{"formula": "Ag2SnSe3", "sg": "Imm2, no. 44", "case": "point defect Sn_Se, 2b (0 0.5 0.27), allowed μi giving the lowest defect E_form", "xc": "r2SCAN+rVV10 with HSE06 band edges", "E_form (EF at midgap) [eV]": 1.84}
{"formula": "Mg2ZnN2", "sg": "I4/mmm, no. 139", "case": "point defect N_Zn, μi fixed by the host's decomposition phases", "xc": "r2SCAN with HSE06 band edges", "remark": "further charges may be stable", "E_form (EF at midgap) [eV]": 1.72}
{"formula": "HgBeSe2", "sg": "Pna21", "case": "Se on Hg's site, in the growth that favours it most", "xc": "r2SCAN with HSE06 band edges", "E_form (EF at midgap) [eV]": 1.39}
{"formula": "Y2(CO3)3", "sg": "I213, no. 199", "case": "point defect Co_Y, growth conditions most conducive to defect formation", "xc": "r2SCAN with HSE06 band edges", "remark": "further charges may be stable", "E_form (EF at midgap) [eV]": 0.46}
{"formula": "Sr3Sc2O6", "sg": "I4/mmm, no. 139", "case": "point defect La_Sr, lattice site 2a (0 0 0), growth environment most favourable for its incorporation", "xc": "r2SCAN with HSE06 band edges", "remark": "further charges may be stable", "E_form (EF at midgap) [eV]": -1.78}
{"formula": "3R-MoS2", "sg": "R3m, no. 160", "case": "point defect F_S, lattice site 3a (0 0 0.42), growth environment most favourable for its incorporation", "xc": "r2SCAN+rVV10 with HSE06 band edges", "E_form (EF at midgap) [eV]": 1.43}
{"formula": "TiSi2O6", "sg": "C2/c, no. 15", "case": "point defect P_Si, growth conditions most conducive to defect formation", "xc": "r2SCAN with HSE06 band edges", "E_form (EF at midgap) [eV]": -1.22}
{"formula": "changchengite (BiIrS)", "case": "point defect Cl_S, growth conditions most conducive to defect formation", "xc": "r2SCAN with HSE06 band edges", "remark": "further charges may be stable", "E_form (EF at midgap) [eV]": 1.39}
{"formula": "ZnIn2Se2S2", "sg": "P1", "case": "Li on Zn's site, in the growth that favours it most", "xc": "r2SCAN+rVV10 with HSE06 band edges", "remark": "further charges may be stable", "E_form (EF at midgap) [eV]": 0.60}
{"formula": "cubic Zr3N4", "case": "point defect H_i, growth conditions most conducive to defect formation", "xc": "r2SCAN with HSE06 band edges", "E_form (EF at midgap) [eV]": 1.47}
{"formula": "B1 CaS", "case": "point defect Ca_i, growth conditions most conducive to defect formation", "xc": "r2SCAN with HSE06 band edges", "remark": "further charges may be stable", "E_form (EF at midgap) [eV]": 2.12}
{"formula": "YAlTeO6", "sg": "P-31c", "case": "Sb on Te's site, in the growth that favours it most", "xc": "r2SCAN with HSE06 band edges", "remark": "further charges may be stable", "E_form (EF at midgap) [eV]": 0.48}
{"formula": "scheelite-type CaSeO4", "case": "point defect S_O, μi fixed by the host's decomposition phases", "xc": "r2SCAN with HSE06 band edges", "E_form (EF at midgap) [eV]": 7.54}
{"formula": "AgSnO(AsO4)", "sg": "C2/c, no. 15", "case": "point defect Si_As, μi fixed by the host's decomposition phases", "xc": "r2SCAN with HSE06 band edges", "remark": "further charges may be stable", "E_form (EF at midgap) [eV]": 1.14}
{"formula": "BaBe2Si2O7", "sg": "Pmn21", "case": "Si vacancy, in the growth that favours it most", "xc": "r2SCAN with HSE06 band edges", "remark": "further charges may be stable", "E_form (EF at midgap) [eV]": 4.46}
{"formula": "Cd3BeTe4", "sg": "P-43m, no. 215", "case": "point defect Al_Be, growth conditions most conducive to defect formation", "xc": "r2SCAN+rVV10 with HSE06 band edges", "E_form (EF at midgap) [eV]": -0.07}